Simulation summary

tetragonal magnesium germanium phosphide (MgGeP$_{2}$) (I$\bar{4}$2d, No. 122), Ag$_{Mg}$, on 1 of 10 sublattice sites; r²SCAN+D3(BJ); substitution energy E$_{sub}$ 2.3 eV
monoclinic Ga$_{7}$AlP$_{3}$As$_{5}$ (Cm, No. 8), Te$_{As}$ (site 4 of 5), on 1 of 10 sublattice sites; r²SCAN (remark: doubtful); substitution energy E$_{sub}$ 1.4 eV
monoclinic hafnium oxide (P2$_{1}$/c, No. 14), Rh$_{Hf}$, on 1 of 8 sublattice sites; MS0 (remark: doubtful: it includes the strain energy of another functional's geometry); substitution energy E$_{sub}$ 9.6 eV
tetragonal Ti$_{2}$FePt (P4/mmm, No. 123), Zr$_{Ti}$, on 1 of 16 sublattice sites; SevenNet-l3i5 (machine-learned potential); substitution energy E$_{sub}$ 0.3 eV
NbS (P3m1), In substituting for Nb, 1 in 18; GGA-PBEsol; substitution energy E$_{sub}$ 3.3 eV
alpha-TeO2 (P41212), Ir substituting for Te, 1 in 8; r²SCAN+rVV10 (remark: doubtful: it includes the strain energy of another functional's geometry); substitution energy E$_{sub}$ 2.8 eV
cubic SrIrSi (P2$_{1}$3, No. 198), Ge$_{Si}$, on 1 of 8 sublattice sites; LDA (remark: doubtful: it includes the strain energy of another functional's geometry); substitution energy E$_{sub}$ 0.4 eV
wurtzite-derived beryllium silicon nitride, Pt$_{Be}$, on 1 of 8 sublattice sites; r²SCAN-L (remark: doubtful: it includes the strain energy of another functional's geometry); substitution energy E$_{sub}$ 7.5 eV
Al2GaInSb4 (Amm2), germanium substitutional on gallium (site 2 of 2), 1 in every 4 substituted; GGA-PBEsol (remark: doubtful); substitution energy E$_{sub}$ 0.9 eV
WRh3 (P63/mmc), Cd substituting for Rh, 1 in 18; r²SCAN; substitution energy E$_{sub}$ 1.6 eV
Cl4Cs2Pt (P4/mmm), gallium substitutional on platinum, 1 in every 4 substituted; r²SCAN; substitution energy E$_{sub}$ -0.2 eV
monteponite (cadmium oxide), N$_{O}$, on 1 of 16 sublattice sites; SevenNet-l3i5 (machine-learned potential); substitution energy E$_{sub}$ 4.0 eV
tetragonal Sr$_{5}$Ge$_{3}$ (I4/mcm, No. 140), Ga$_{Ge}$ (8-fold site), on 1 of 12 sublattice sites; HSE06 (remark: doubtful: it includes the strain energy of another functional's geometry); substitution energy E$_{sub}$ 1.0 eV
BeAg2GeSe4 (I-4), substitutional Br on the Se site, 1 in every 16 substituted; r²SCAN+D3(BJ)-ATM (remark: doubtful: it includes the strain energy of another functional's geometry); substitution energy E$_{sub}$ 0.3 eV
tetragonal Pd$_{12}$AuIn$_{3}$ (P4/mmm, No. 123), Ge$_{In}$ (site 2 of 2), on 1 of 6 sublattice sites; optB88-vdW (remark: doubtful: it includes the strain energy of another functional's geometry); substitution energy E$_{sub}$ 0.6 eV
rhombohedral NaCrSe$_{2}$ (R3m, No. 160), Cl$_{Se}$ (site 2 of 2), on 1 of 14 sublattice sites; HSE06 (remark: doubtful: it includes the strain energy of another functional's geometry); substitution energy E$_{sub}$ 0.0 eV